Calculated properties

We ran r²SCAN on tetragonal Fe$_{2}$Pt$_{9}$Cu (P4/mmm, tetragonal) and found that its total DOS at the Fermi energy calculated with SOC is 0.75 per eV per atom and its cohesive energy with SOC is 5.18 eV atom⁻¹.
When cubic TaFe (Pm$\bar{3}$m, cubic) is calculated with r²SCAN, the total DOS at the Fermi energy calculated with SOC is 0.59 per eV per atom and the cohesive energy with SOC is 6.12 eV atom⁻¹.
When orthorhombic TaCo$_{6}$Ga$_{5}$ (Cmmm, orthorhombic) is calculated with r²SCAN, the total DOS at the Fermi energy calculated with SOC is 0.31 per eV per atom.
When monoclinic K$_{2}$Am$_{3}$O$_{6}$ (C2/m, monoclinic) is calculated with r²SCAN, the total DOS at the Fermi energy calculated with SOC is 0.27 per eV per atom.
We ran r²SCAN on hexagonal Mg$_{3}$IrPd$_{2}$Sn$_{3}$ (P$\bar{6}$2m, hexagonal) and found that its total DOS at the Fermi energy calculated with SOC is 0.34 per eV per atom.
We ran r²SCAN on rhombohedral YTi$_{6}$Sn$_{4}$ (R$\bar{3}$m, rhombohedral) and found that its total DOS at the Fermi energy calculated with SOC is 0.65 per eV per atom.
When monoclinic Am$_{5}$Ta$_{2}$O$_{12}$ (C2/m, monoclinic) is calculated with r²SCAN, the total DOS at the Fermi energy calculated with SOC is 0.55 per eV per atom.
We ran r²SCAN on Sc2HfRu3 (P4/mmm) and found that its total DOS at the Fermi energy calculated with SOC is 0.54 per eV per atom and its cohesive energy with SOC is 6.09 eV atom⁻¹.